Simulation summary

According to r²SCAN+D3(BJ), monoclinic Hf2TeSH2Br2 (Pm, no. 6) has an energy of mixing from HfSHBr and HfTeHBr in the R3m structure of 3.991 meV/atom.